Q: What does CCSD(T)//ωB97X-D3(BJ) give for dissociative electron attachment to gas-phase PI yielding I⁻ and P (remark: not checked against measurements)?
A: The 0 K thermochemical limit for the reaction is -0.93 eV.